At the HSE06 hybrid DFT level, CsRbFeCl4 (space group P-1) shows a theoretical band gap of 3.65 eV.
At the HSE06 hybrid DFT level, Ba3Ir4Zn4 (space group I-43m) shows a theoretical band gap of 0.00 eV.
According to HSE06 hybrid DFT, Rb2TlPuSe4 (space group P2/m) has a theoretical band gap of 0.00 eV.
According to GW (G0W0 from r2SCAN), Hf2(CN2)N2 (space group P-3m1) has a theoretical band gap of 3.75 eV.
At the HSE06 hybrid DFT level, Y2HgS4 (space group Fd-3m) shows a theoretical band gap of 1.25 eV.
According to r2SCAN meta-GGA, La3Cu2In4 (space group C2/m) has a theoretical band gap of 0.00 eV.
At the HSE06 hybrid DFT level, YMoN3 (space group Cmcm) shows a theoretical band gap of 1.53 eV.
At the HSE06 hybrid DFT level, SrCa3Mn2O8 (space group P4mm) shows a theoretical band gap of 2.48 eV.
At the HSE06 hybrid DFT level, SrPbF4 (space group P4/mmm) shows a theoretical band gap of 5.61 eV.
At the HSE06 hybrid DFT level, Lu2Pd2O7 (space group Fd-3m) shows a theoretical band gap of 2.81 eV.
At the HSE06 hybrid DFT level, CsHfPS5 (space group P-1) shows a theoretical band gap of 2.98 eV.
At the r2SCAN meta-GGA level, Li2CoZnH6 (space group P-3m1) shows a theoretical band gap of 0.00 eV.
According to r2SCAN meta-GGA, Sc2WMoC3 (space group Cm) has a theoretical band gap of 0.00 eV.
At the r2SCAN+U level, PrMn2O5 (space group Pbam) (remark: 4f levels left out) shows a theoretical band gap of 1.84 eV.
At the HSE06 hybrid DFT level, CaCuHg2F8 (space group P-1) shows a theoretical band gap of 4.03 eV.
At the HSE06 hybrid DFT level, K4YPu3O12 (space group I4/mmm) shows a theoretical band gap of 2.06 eV.
According to r2SCAN+rVV10, Cs2Y2PuS6 (space group C2/m) has a theoretical band gap of 0.90 eV.
According to HSE06 hybrid DFT, SrCaI4 (space group P2/m) has a theoretical band gap of 4.50 eV.
According to HSE06 hybrid DFT, Pr2Ge2O7 (space group P1) (remark: 4f levels left out) has a theoretical band gap of 5.54 eV.
According to HSE06 hybrid DFT, SrPdSn2Si (space group I4mm) has a theoretical band gap of 0.00 eV.
At the HSE06 hybrid DFT level, RbLi7Si2O8 (space group C2/m) shows a theoretical band gap of 6.71 eV.
According to HSE06 hybrid DFT, BiZrS2 (space group C2/c) has a theoretical band gap of 0.00 eV.
According to HSE06 hybrid DFT, In2SiSeS2 (space group C2/m) has a theoretical band gap of 1.37 eV.
At the r2SCAN+rVV10 level, C6H6N2O (space group P21/c) shows a theoretical band gap of 3.71 eV.
According to HSE06 hybrid DFT, Ba5PtSb2 (space group Pnma) has a theoretical band gap of 0.00 eV.
At the r2SCAN+rVV10 level, Pb3O2I2 (space group Pnma) shows a theoretical band gap of 2.46 eV.
At the HSE06 hybrid DFT level, beta-pentalithium aluminate shows a theoretical band gap of 6.78 eV.
According to HSE06 hybrid DFT, Sn2VCl6 (space group P21/c) has a theoretical band gap of 2.91 eV.
At the r2SCAN+rVV10 level, Li2Sr2UTe5 (space group C2/m) shows a theoretical band gap of 0.37 eV.
At the r2SCAN+U level, LiTl2CeBr6 (space group P21/c) shows a theoretical band gap of 2.12 eV.
According to r2SCAN+rVV10, K3Tl4I8 (space group C2/m) has a theoretical band gap of 0.00 eV.
According to r2SCAN+rVV10, C12H20F2GeN2O2 (space group C2/c) has a theoretical band gap of 5.10 eV.